First-principles data

Calculations on V_P⁰ (site 3 of 3) in Y₈P₄Se₃ in C2/m (30-atom host supercell, chemical potentials taken from the elemental phases) with MACE-MPA-0 (machine-learned potential) yield a formation energy of 3.7 eV.